Calculated properties

formula, symmetry, case, method, remark, formation energy [eV/atom]
monoclinic CoGaMn4, No. 12, -, optPBE-vdW, doubtful: it includes the strain energy of another functional's geometry, -0.05
tetragonal Co3Si5Ta, No. 119, -, PBEsol, -, -0.55
monoclinic BiSb3Te6, No. 15, -, MACE-MPA-0 (machine-learned potential), -, -0.05
monoclinic Ag2BaSe4Sn, No. 3, -, BLYP, doubtful: it includes the strain energy of another functional's geometry, -0.66
Ag3Cu2NiSb2, R3m, -, PBEsol, -, 0.10
MoPt2Co, Cmcm, -, MACE-MPA-0 (machine-learned potential), -, -0.22
trigonal Al2GaO6Sc, No. 164, -, LAK, -, -3.16
orthorhombic O5SbTa, No. 26, -, WC, doubtful: it includes the strain energy of another functional's geometry, -2.05
hexagonal AlCu10In, No. 189, -, vdW-DF-cx, -, -0.05
trigonal BeCd3Pb2Se6, No. 156, -, rSCAN, doubtful: it includes the strain energy of another functional's geometry, -0.57
hexagonal AsCaGaO, No. 186, -, PBEsol+D3(BJ), doubtful: it includes the strain energy of another functional's geometry, -1.64
NaAlSiSe4, I-4, -, SevenNet-0 (machine-learned potential), -, -0.79
cubic FeMnSi2, No. 225, -, PBEsol, -, -0.56
Mn3Co, P-4m2, -, BEEF-vdW, doubtful: it includes the strain energy of another functional's geometry, 0.06
In6Te2S, C2/m, -, mBEEF, doubtful: it includes the strain energy of another functional's geometry, -0.22
cubic Cu2GaMn, No. 225, -, r2SCAN-L, -, -0.08
rhombohedral Ir3Si4, No. 166, -, OFR2, doubtful: it includes the strain energy of another functional's geometry, -0.53
trigonal C4HfSiZr2, No. 156, -, AM05, doubtful: it includes the strain energy of another functional's geometry, -0.14
tetragonal CoNi2Si2, No. 139, -, PBEsol, -, -0.18
K2BaCd2S4, C2/m, -, PBEsol, -, -1.16
PtSSe, P63mc, -, rev-vdW-DF2, -, -0.41
rhombohedral CoLaSSb, No. 166, -, r2SCAN, -, -0.99
Ti5S2Se8, C2/m, -, rev-vdW-DF2, -, -1.22
Ag2HgGeS2Se2, Fmm2, -, LDA, doubtful: it includes the strain energy of another functional's geometry, -0.18
rhombohedral NiRuSi3Ti, No. 160, -, PET-OMat-S (machine-learned potential), -, -0.47
VNi3, P63/mmc, -, r2SCAN, -, -0.20
monoclinic Ca2ClN2, No. 15, -, mBEEF, doubtful: it includes the strain energy of another functional's geometry, -1.31
rhombohedral PbSSeSr, No. 160, -, MACE-MPA-0 (machine-learned potential), -, -1.32
monoclinic Se5Te3Zn8, No. 8, -, HSE06, doubtful: it includes the strain energy of another functional's geometry, -0.64
hexagonal CGaNbZr, No. 187, "P-6m2 ordering, 0% unlike pairs", HSE06, doubtful: it includes the strain energy of another functional's geometry, -0.76
cubic AgAlLiSc, No. 216, -, MACE-MPA-0 (machine-learned potential), -, -0.30
orthorhombic Ag3Ga2Ni3, No. 47, -, r2SCAN, -, 0.00